PBE predicts that Cl2 La1 [I4/mmm] has a magnetic moment per atom of 0.00 μB per atom.

PBE+U predicts that layered Li2MnO3 [C2/m] (remark: the magnetic order is undecided) has a magnetic moment per atom of 0.50 μB per atom.

r²SCAN predicts that Au3 K1 Se2 [C2/m] has a magnetic moment per atom of 0.00 μB per atom.

r²SCAN predicts that Fe1 La2 Sb6 Th1 [C2] has a magnetic moment per atom of 0.00 μB per atom.